gas-phase dissociation Rh(acac)(cod)⁺ → Rh(acac) + cod⁺, acac: acetylacetonato, cod: 1,5-cyclooctadiene | ωB97M-V//ωB97X-D3(BJ) (remark: not checked against measurements; a ground state's spin is unsure; spin-contaminated) | ΔE of dissociation at 0 K 5.28 eV
heavily doped InGaZnO4 (R3m) in which 3.1×10²¹ germanium atoms per cm³ replace 25% of the zinc atoms, crystal with Ga and Zn in separate layers, periodic array of neutral dopants, at the undoped r2SCAN lattice, no spin-orbit coupling | TASK on r2SCAN geometries (remark: the same calculation in HSE06 missed its lab check) | m_opt,∥c (undoped host, RBA, matched electron concentration) 1.10 m0 | optical effective mass perpendicular to the c axis (undoped host, rigid bands, same electron concentration) 0.684 m0
the gas-phase dissociative electron attachment e⁻ + WF(NH2) → W(NH2)⁻ + F | PBE0-D3(BJ)//ωB97X-D3(BJ) (remark: not checked against measurements; a ground state's spin is unsure) | thermochemical threshold E_th(0 K) 5.36 eV
α-cristobalite SiO2(101) with 4.9 single silanols per nm², reaction O-Si(nPr)(OMe)2* + H → O-Si(nPr)(OMe)* + MeOH (ligand's removal by a hydrogen atom; following O-H* + Si(nPr)(OMe)3 → O-Si(nPr)(OMe)2* + MeOH; the grafted Si is bonded to one O of the surface), 1.63 nm² cell | ωB97M-V//r2SCAN+rVV10 (remark: not checked against measurements) | E_a (relative to the adsorbed state) 1.50 eV | E_TS relative to separated reactants 1.54 eV | reverse barrier from the adsorbed products 0.85 eV | overall reaction barrier, maximum energy rise from any state to a subsequent state, including product desorption 1.54 eV